## MgAl2O4 spinel in Fd-3m, Y on Al's site
r2SCAN with HSE06 band edges + a polaron self-interaction correction results
remark: such peaks were too low in GaN
emission peak if radiative (electron capture at charge +1): 5.11 eV

## Mg_i in a-SiCN:H ([H] = 21 at.%), charge 0, mean over cells
r2SCAN results
remark: the glass is a bond-switching model; the guest binds to a flaw of the glass in some cells
Bader charge of Mg (at the start of migration): 1.70 e
net spin moment (at the start of migration): 0.0 μB
distance from Mg to its nearest atom (at the start of migration): 1.96 Å
strain energy of the glass (at the start of migration): 2.22 eV

## Ge(100)-(2×1)-H with singly H-terminated dimer atoms, reaction Ge-H* + AlMe3 → Ge-Me* + AlHMe2 (ligand's swap with surface hydrogen), 1.28 nm² cell
r2SCAN+rVV10 results
remark: not checked against measurements
adsorption energy before reaction (negative if bound): -0.58 eV
reaction energy (from the separated reactants to the separated products): 0.17 eV
reaction energy (from the separated reactants to the adsorbed products, before desorption): -0.44 eV
desorption energy of the gaseous product: 0.61 eV

## amorphous gallium-zinc oxide (1:2 Ga:Zn), O atom (bonded to 2 Ga and 1 Zn; 2.77 Å from the defect) at an O vacancy holding one H (charge +1; as H on metal; the missing O was bonded to 3 Ga; nearest metals Ga at 1.8 Å, Ga at 1.9 Å, Ga at 2.5 Å, Zn at 3.4 Å and Zn at 3.6 Å)
HSE06 on r2SCAN geometries results
remark: such values missed their lab check; a learned potential made the glass; includes a lasting rearrangement of the glass
quadrupole coupling C_Q of ¹⁷O: 5.47 MHz

## hydroxylated wurtzite ZnO(0001), with 5.6 bridging OH per nm², C atom (in C6H16NSi; bonded to H, N and 2 C; one of 2 alike) of reacted SiH3(NiPr2) (split into C6H16NSi (on O) and H (on Zn)), coverage 0.92 per nm²
HSE06 ΔSCF on r2SCAN+rVV10 geometries results
remark: not checked against measurements; the slab has an unscreened polarization field; other products may be lower
core-level C 1s binding-energy shift (relative to C bonded to H, N and 2 C in gaseous SiH3(NiPr2)): -1.94 eV

## polar orthorhombic (Pca21) Hf0.5Zr0.5O2 with Er on 6.25% of the cation sites and compensating vacancies on 1.56% of the O sites, (001) film at +2% biaxial strain, one quasi-random Hf15Zr15Er2O63 cell, uniform polarization reversal with the polar and spacer layers swapping roles
r2SCAN+rVV10 results
remark: not checked against measurements
energy of the reversed state relative to the start, with the dopants left in place: 8.3 meV per formula unit
spontaneous polarization (half the charge switched along c): 41.7 μC/cm²

## cyclo[C(O)CCH2CHCCCH2CH2]* + * → cyclo[C(O)CCHCHCCCH2CH2]* + H* over Ir(100)
harmonic transition-state theory on rev-vdW-DF2 results
remark: this method missed its lab check on barriers
log10 of the forward rate constant in s⁻¹ (200 °C): 7.6
log10 of the forward rate constant in s⁻¹ (300 °C): 8.6
log10 of the forward rate constant in s⁻¹ (400 °C): 9.4
log10 of the backward rate constant in s⁻¹ (300 °C, per site at unit coverages): 6.2

## (110) face of zinc-blende ZnS covered with one H2S per outermost zinc atom, with one in three molecules dissociated into SH and H, band of the scissor of SH2 bonded to Zn (3 modes per cell) at the reacting site before the step S-H* + SiMe3(NMe2) → S-SiMe3* + HNMe2, 1.2 nm² cell
r2SCAN+rVV10 results
remark: not checked against measurements
infrared intensity (per cell, field normal to the surface): 3.0 km/mol

## isolated Cu adatom at the B-type step (triangular microfacet) on Ag(111)
r2SCAN+rVV10 results
remark: this method missed its lab check on barriers
hopping barrier on the upper terrace: 0.076 eV
hopping barrier along the step's foot: 0.309 eV
barrier for descending the step by a hop, from its upper edge: 0.446 eV
Ehrlich-Schwoebel barrier by a hop (descent saddle less terrace saddle): 0.377 eV
barrier for descending the step by exchange, from its upper edge: 0.118 eV
Ehrlich-Schwoebel barrier by exchange (descent saddle less terrace saddle): 0.049 eV

## carbon in Fd-3m, substitutional W dopant, charge +1, spin 1/2, about D2d symmetry, nucleus: C with 4 C at 1.53 to 1.55 Å, 4.38 Å from the atom with the most spin, mean of 8 alike
DD-PBE0 on HSE06 geometries results
isotropic ¹³C hyperfine coupling a: 1.29 MHz
axial ¹³C hyperfine coupling b (A∥ = a + 2b): 0.23 MHz
net spin on the atom (in its Voronoi cell): 0.000 electrons

## alpha-quartz silicon dioxide in P3_221, Ge at the Si position complexed with Mg at the Si position, charge -1, spin 1/2, about C1 symmetry, nucleus: Mg with 4 O at 1.83 to 1.97 Å, part of the defect, 1.97 Å from the atom with the most spin
HSE06 results
remark: HSE06, which gave the structure, may spread the hole too far; the isotropic part lacks core polarization
isotropic ²⁵Mg hyperfine coupling a: 3.72 MHz
axial ²⁵Mg hyperfine coupling b (A∥ = a + 2b): 0.13 MHz

## vapor-phase SiF2 insertion into a bond of W(CH3)6 producing W(SiF2CH3)(CH3)5
PBE0-D3(BJ)//ωB97X-D3(BJ) results
remark: the same calculation in ωB97M-V missed its lab check on transition metals' reaction enthalpies
reaction enthalpy at 298 K: -226.3 kJ/mol

## the aqueous cleavage of the Si-O bond of SiF3-OAl(OH)2(H2O) (a cluster model of a silicate of Al) by F⁻, 3 further explicit waters, etchant at 1 mol/L, associative path
PBE0-D3(BJ)/SMD//B3LYP-D4 results
remark: this method missed its lab check; the change with temperature is unreliable; the metal has fewer neighbors than in many solids, so may react far more easily than its film; the metal may hold too few waters; forms with a further bridge, which can be much lower, were left out
log10 of the Eyring rate per bond in s⁻¹ (80 °C, 1 mol/L of etchant): 8.0

## an α-In2Se3-type monolayer of AlInSeTe2 (Te-Al-Se-In-Te from the bottom), the polar form is the one with its fourfold metal below, in a form with sixfold metals and the middle anion centred (AbCaB), on the polar form's lattice
PBEsol results
remark: not checked against measurements; the gap closes away from the polar form, so it's sensitive to the k-mesh
energy relative to the polar form: 454.92 meV per 5-atom cell

## the reaction O2* → 2 O* on Ru(10-15) precovered with 1.2 dmbd per nm², 1.69 nm² cell, dmbd: 2,3-dimethylbutadiene
RPBE//rev-vdW-DF2 results
remark: an adsorbed state may be short-lived; it may split as it lands
activation barrier from the adsorbed reactant: 0.01 eV

## W at the coincidence interface between Ir(111) and bilayer graphene, one solute atom per 0.83 nm², matched at 13:16 surface cells, rotated by 13.9°, graphene strained by -0.5% and -0.5%
r2SCAN+rVV10 results
remark: the same calculation in r2SCAN missed its lab check; an idealized interface, with no sites tried inside the graphene
Rice-Wang change in the work of separation per solute atom (negative if embrittling) (solute on the Ir fracture surface): 0.00 eV
change in the work of separation per area (solute on the Ir fracture surface): 0.00 J/m²